First-principles data

[HSE03] HgZnO2 (P3m1): computed gap between filled and empty levels = 0.184 eV
[PBE+D3(BJ)] ZrTiS4 (P-3m1): computed gap between filled and empty levels = 0.056 eV